Relaxed structures from a DFT study of cyclo[C(CH3)(SiI3)CHCHCHCH] adsorbed on Si-terminated ZrSi2(021) (axes c < a < b)

They can include metastable forms and reference structures, such as a clean host or a free molecule. Learned potentials proposed many of the starting structures, and made any amorphous part.

A slab (C6H7I3Si61Zr30), relaxed in rev-vdW-DF2 with the first 50 atoms held:
107
Lattice="12.395 0 0 -1.3933 12.3164 0 0 0 27.5" pbc="T T F"
Si 7.082 2.377 6
Si 4.324 4.841 6
Si 1.566 7.304 6
Si 11.204 9.767 6
Si 8.446 12.23 6
Si 2.045 2.289 6.352
Si 11.682 4.753 6.352
Si 8.925 7.216 6.352
Si 6.167 9.679 6.352
Si 3.409 12.143 6.352
Zr 0.223 0.25 7.045
Zr 9.861 2.713 7.045
Zr 7.103 5.177 7.045
Zr 4.345 7.64 7.045
Zr 1.588 10.103 7.045
Zr 7.454 0.019 7.301
Zr 4.696 2.482 7.301
Zr 1.939 4.946 7.301
Zr -0.819 7.409 7.301
Zr 8.818 9.872 7.301
Si 2.875 0.443 7.993
Si 0.117 2.906 7.993
Si 9.754 5.369 7.993
Si 6.997 7.833 7.993
Si 4.239 10.296 7.993
Si 10.233 0.355 8.345
Si 7.476 2.818 8.345
Si 4.718 5.282 8.345
Si 1.96 7.745 8.345
Si -0.797 10.208 8.345
Si 5.992 1.158 9.291
Si 3.235 3.621 9.291
Si 0.477 6.085 9.291
Si 10.114 8.548 9.291
Si 7.357 11.011 9.291
Si 0.956 1.07 9.642
Si 10.593 3.533 9.642
Si 7.835 5.997 9.642
Si 5.078 8.46 9.642
Si 2.32 10.923 9.642
Zr 8.771 1.494 10.335
Zr 6.014 3.957 10.335
Zr 3.256 6.421 10.335
Zr 0.499 8.884 10.335
Zr 10.136 11.347 10.335
Zr 3.607 1.263 10.591
Zr 0.849 3.726 10.591
Zr 10.487 6.189 10.591
Zr 7.729 8.653 10.591
Zr 4.971 11.116 10.591
Si 11.425 1.715 11.265
Si 8.678 4.159 11.279
Si 5.918 6.617 11.27
Si 3.155 9.09 11.273
Si 0.416 11.547 11.278
Si 10.518 8.972 11.637
Si 7.743 11.457 11.624
Si 6.401 1.619 11.659
Si 3.654 4.09 11.663
Si 0.885 6.558 11.675
Si 2.193 2.447 12.584
Si 11.822 4.917 12.594
Si 9.054 7.342 12.584
Si 6.286 9.825 12.589
Si 3.544 12.296 12.588
Si 10.841 12.167 12.945
Si 6.722 4.735 13.025
Si 3.979 7.209 12.984
Si 9.472 2.306 13.067
Si 1.225 9.664 13.098
Zr 8.947 10.021 13.544
Zr 7.64 0.217 13.635
Zr 4.879 2.684 13.654
Zr 2.129 5.156 13.658
Zr -0.649 7.617 13.712
Zr 2.539 0.073 13.846
Zr -0.208 2.539 13.81
Zr 9.41 4.975 13.871
Zr 6.642 7.44 13.864
Zr 3.898 9.912 13.86
Si -0.841 10.428 14.432
Si 10.424 0.388 14.457
Si 4.869 5.461 14.526
Si 2.195 7.88 14.548
Si 7.622 2.988 14.561
Si 5.141 0.167 14.913
Si 2.336 2.636 14.916
Si -0.406 5.074 14.932
Si 9.201 7.562 14.918
Si 6.485 10.03 14.925
H 2.349 0.072 16.212
C 10.794 10.952 16.197
C 9.665 12.045 16.234
H 1.277 10.594 16.384
H 10.301 9.992 16.451
H 8.728 11.578 16.602
C 0.881 11.493 16.88
C 11.541 0.72 17.238
I -0.148 7.818 17.317
C -0.579 11.354 17.315
H 10.993 1.639 17.461
H 1.552 11.737 17.72
C 0.277 0.337 17.848
H 0.803 0.903 18.62
Si -0.715 9.926 18.595
I 9.363 9.737 19.409
I 0.839 10.183 20.49

A slab (C6H7I3Si61Zr30), relaxed in rev-vdW-DF2 with the first 50 atoms held:
107
Lattice="12.395 0 0 -1.3933 12.3164 0 0 0 27.5" pbc="T T F"
Si 7.082 2.377 6
Si 4.324 4.841 6
Si 1.566 7.304 6
Si 11.204 9.767 6
Si 8.446 12.23 6
Si 2.045 2.289 6.352
Si 11.682 4.753 6.352
Si 8.925 7.216 6.352
Si 6.167 9.679 6.352
Si 3.409 12.143 6.352
Zr 0.223 0.25 7.045
Zr 9.861 2.713 7.045
Zr 7.103 5.177 7.045
Zr 4.345 7.64 7.045
Zr 1.588 10.103 7.045
Zr 7.454 0.019 7.301
Zr 4.696 2.482 7.301
Zr 1.939 4.946 7.301
Zr -0.819 7.409 7.301
Zr 8.818 9.872 7.301
Si 2.875 0.443 7.993
Si 0.117 2.906 7.993
Si 9.754 5.369 7.993
Si 6.997 7.833 7.993
Si 4.239 10.296 7.993
Si 10.233 0.355 8.345
Si 7.476 2.818 8.345
Si 4.718 5.282 8.345
Si 1.96 7.745 8.345
Si -0.797 10.208 8.345
Si 5.992 1.158 9.291
Si 3.235 3.621 9.291
Si 0.477 6.085 9.291
Si 10.114 8.548 9.291
Si 7.357 11.011 9.291
Si 0.956 1.07 9.642
Si 10.593 3.533 9.642
Si 7.835 5.997 9.642
Si 5.078 8.46 9.642
Si 2.32 10.923 9.642
Zr 8.771 1.494 10.335
Zr 6.014 3.957 10.335
Zr 3.256 6.421 10.335
Zr 0.499 8.884 10.335
Zr 10.136 11.347 10.335
Zr 3.607 1.263 10.591
Zr 0.849 3.726 10.591
Zr 10.487 6.189 10.591
Zr 7.729 8.653 10.591
Zr 4.971 11.116 10.591
Si 8.699 4.158 11.246
Si 5.913 6.649 11.242
Si 11.431 1.698 11.279
Si 3.158 9.087 11.276
Si 0.397 11.545 11.273
Si 6.385 1.575 11.636
Si 3.605 4.057 11.634
Si 0.885 6.537 11.663
Si 10.534 9.019 11.663
Si 7.76 11.469 11.668
Si 2.141 2.422 12.591
Si 11.809 4.899 12.584
Si 9.073 7.382 12.582
Si 6.298 9.818 12.595
Si 3.526 12.252 12.583
Si 6.75 4.767 12.867
Si 1.199 9.651 13.03
Si 10.819 12.131 13.027
Si 9.451 2.288 13.12
Si 3.967 7.195 13.089
Zr 4.818 2.617 13.565
Zr 7.614 0.206 13.674
Zr 2.106 5.132 13.671
Zr -0.646 7.601 13.651
Zr 8.989 10.064 13.654
Zr 9.399 5.007 13.817
Zr 6.676 7.43 13.821
Zr 2.508 0.038 13.869
Zr -0.254 2.518 13.875
Zr 3.891 9.883 13.873
Si 4.947 5.252 14.407
Si 7.399 3.068 14.473
Si -0.653 10.372 14.539
Si 10.382 0.506 14.569
Si 2.106 7.903 14.569
Si 5.075 0.144 14.918
Si 2.338 2.611 14.931
Si -0.425 5.094 14.917
Si 9.234 7.557 14.925
Si 6.468 10 14.932
H 8.304 4.936 16.038
C 6.168 5.369 15.995
C 7.364 4.319 16.051
H 6.611 6.402 16.088
H 6.56 1.638 16.927
H 8.338 1.762 17.055
C 5.374 5.074 17.227
H 4.432 5.582 17.443
C 7.385 2.097 17.496
C 7.242 3.623 17.464
C 5.913 4.104 17.977
I 10.805 3.455 18.147
H 7.333 1.712 18.526
I 8.634 6.817 18.53
Si 8.561 4.349 18.687
H 5.474 3.699 18.89
I 8.003 3.726 21.012

A slab (C6H7I3Si61Zr30), relaxed in rev-vdW-DF2 with the first 50 atoms held:
107
Lattice="12.395 0 0 -1.3933 12.3164 0 0 0 27.5" pbc="T T F"
Si 7.082 2.377 6
Si 4.324 4.841 6
Si 1.566 7.304 6
Si 11.204 9.767 6
Si 8.446 12.23 6
Si 2.045 2.289 6.352
Si 11.682 4.753 6.352
Si 8.925 7.216 6.352
Si 6.167 9.679 6.352
Si 3.409 12.143 6.352
Zr 0.223 0.25 7.045
Zr 9.861 2.713 7.045
Zr 7.103 5.177 7.045
Zr 4.345 7.64 7.045
Zr 1.588 10.103 7.045
Zr 7.454 0.019 7.301
Zr 4.696 2.482 7.301
Zr 1.939 4.946 7.301
Zr -0.819 7.409 7.301
Zr 8.818 9.872 7.301
Si 2.875 0.443 7.993
Si 0.117 2.906 7.993
Si 9.754 5.369 7.993
Si 6.997 7.833 7.993
Si 4.239 10.296 7.993
Si 10.233 0.355 8.345
Si 7.476 2.818 8.345
Si 4.718 5.282 8.345
Si 1.96 7.745 8.345
Si -0.797 10.208 8.345
Si 5.992 1.158 9.291
Si 3.235 3.621 9.291
Si 0.477 6.085 9.291
Si 10.114 8.548 9.291
Si 7.357 11.011 9.291
Si 0.956 1.07 9.642
Si 10.593 3.533 9.642
Si 7.835 5.997 9.642
Si 5.078 8.46 9.642
Si 2.32 10.923 9.642
Zr 8.771 1.494 10.335
Zr 6.014 3.957 10.335
Zr 3.256 6.421 10.335
Zr 0.499 8.884 10.335
Zr 10.136 11.347 10.335
Zr 3.607 1.263 10.591
Zr 0.849 3.726 10.591
Zr 10.487 6.189 10.591
Zr 7.729 8.653 10.591
Zr 4.971 11.116 10.591
Si 8.699 4.16 11.241
Si 5.911 6.647 11.248
Si 11.433 1.696 11.275
Si 3.16 9.084 11.281
Si 0.397 11.545 11.273
Si 6.383 1.574 11.634
Si 3.606 4.059 11.637
Si 0.887 6.536 11.669
Si 10.536 9.018 11.662
Si 7.761 11.468 11.662
Si 2.141 2.417 12.581
Si 11.805 4.899 12.596
Si 9.073 7.382 12.582
Si 6.299 9.823 12.585
Si 3.531 12.252 12.591
Si 6.732 4.779 12.869
Si 1.2 9.652 13.024
Si 10.821 12.131 13.029
Si 9.462 2.287 13.087
Si 3.97 7.184 13.123
Zr 4.818 2.619 13.566
Zr 8.992 10.067 13.649
Zr 7.622 0.206 13.67
Zr 2.106 5.126 13.676
Zr -0.648 7.6 13.654
Zr 9.385 5.006 13.824
Zr 6.677 7.442 13.815
Zr 2.515 0.033 13.869
Zr -0.254 2.515 13.873
Zr 3.895 9.883 13.875
Si 7.427 3.037 14.407
Si 4.979 5.229 14.486
Si -0.65 10.371 14.539
Si 10.376 0.518 14.568
Si 2.091 7.908 14.566
Si 5.091 0.153 14.932
Si 2.328 2.596 14.915
Si -0.43 5.088 14.933
Si 9.226 7.567 14.923
Si 6.478 10.006 14.917
C 7.45 4.289 15.972
H 8.402 4.899 16.004
C 6.233 5.313 16.06
H 6.712 6.33 16.062
H 3.825 3.917 16.975
H 3.514 5.673 17.057
C 7.362 3.505 17.241
H 8.046 2.682 17.458
C 4.069 4.842 17.521
C 5.585 5.07 17.484
C 6.349 3.892 18.025
I 4.621 8.514 17.997
I 8.384 7.14 18.505
H 3.708 4.726 18.555
Si 5.984 6.557 18.655
H 6.076 3.425 18.972
I 5.461 5.975 20.998

A slab (C6H7I3Si61Zr30), relaxed in rev-vdW-DF2 with the first 50 atoms held:
107
Lattice="12.395 0 0 -1.3933 12.3164 0 0 0 27.5" pbc="T T F"
Si 7.082 2.377 6
Si 4.324 4.841 6
Si 1.566 7.304 6
Si 11.204 9.767 6
Si 8.446 12.23 6
Si 2.045 2.289 6.352
Si 11.682 4.753 6.352
Si 8.925 7.216 6.352
Si 6.167 9.679 6.352
Si 3.409 12.143 6.352
Zr 0.223 0.25 7.045
Zr 9.861 2.713 7.045
Zr 7.103 5.177 7.045
Zr 4.345 7.64 7.045
Zr 1.588 10.103 7.045
Zr 7.454 0.019 7.301
Zr 4.696 2.482 7.301
Zr 1.939 4.946 7.301
Zr -0.819 7.409 7.301
Zr 8.818 9.872 7.301
Si 2.875 0.443 7.993
Si 0.117 2.906 7.993
Si 9.754 5.369 7.993
Si 6.997 7.833 7.993
Si 4.239 10.296 7.993
Si 10.233 0.355 8.345
Si 7.476 2.818 8.345
Si 4.718 5.282 8.345
Si 1.96 7.745 8.345
Si -0.797 10.208 8.345
Si 5.992 1.158 9.291
Si 3.235 3.621 9.291
Si 0.477 6.085 9.291
Si 10.114 8.548 9.291
Si 7.357 11.011 9.291
Si 0.956 1.07 9.642
Si 10.593 3.533 9.642
Si 7.835 5.997 9.642
Si 5.078 8.46 9.642
Si 2.32 10.923 9.642
Zr 8.771 1.494 10.335
Zr 6.014 3.957 10.335
Zr 3.256 6.421 10.335
Zr 0.499 8.884 10.335
Zr 10.136 11.347 10.335
Zr 3.607 1.263 10.591
Zr 0.849 3.726 10.591
Zr 10.487 6.189 10.591
Zr 7.729 8.653 10.591
Zr 4.971 11.116 10.591
Si 11.434 1.703 11.281
Si 8.669 4.169 11.261
Si 5.91 6.624 11.266
Si 3.159 9.082 11.263
Si 0.412 11.545 11.26
Si 6.411 1.617 11.665
Si 3.646 4.084 11.655
Si 0.891 6.552 11.656
Si 10.521 9.006 11.653
Si 7.743 11.453 11.656
Si 2.182 2.445 12.596
Si 11.826 4.916 12.602
Si 9.062 7.357 12.59
Si 6.285 9.809 12.572
Si 3.539 12.292 12.585
Si 6.717 4.749 12.997
Si 3.959 7.202 13.011
Si 1.209 9.67 12.995
Si 10.864 12.126 13.039
Si 9.468 2.283 13.069
Zr 4.884 2.682 13.638
Zr 2.115 5.154 13.64
Zr -0.645 7.624 13.636
Zr 8.985 10.035 13.647
Zr 7.586 0.196 13.683
Zr 2.518 0.057 13.865
Zr -0.202 2.537 13.906
Zr 9.408 4.975 13.858
Zr 6.649 7.431 13.861
Zr 3.874 9.899 13.854
Si 10.312 0.398 14.407
Si 7.591 3.03 14.546
Si 4.873 5.447 14.529
Si 2.113 7.912 14.525
Si -0.599 10.346 14.532
Si 5.055 0.146 14.924
Si 2.413 2.666 14.915
Si -0.418 5.16 14.926
Si 9.224 7.537 14.928
Si 6.425 9.977 14.898
C 10.668 1.027 16.248
H 11.918 2.892 16.152
H 9.806 1.723 16.318
C 11.951 1.78 16.27
H 9.651 10.488 16.351
H 7.987 10.669 16.994
C 9.049 10.854 17.209
C 0.379 1.246 17.309
C 10.764 0.013 17.436
I 7.271 0.515 17.396
H 1.381 1.608 17.543
C 12.136 0.235 17.966
H 9.338 10.246 18.08
Si 9.448 0.702 18.693
H -1.235 11.949 18.774
I 9.866 3.081 19.179
I 7.993 11.715 20.79
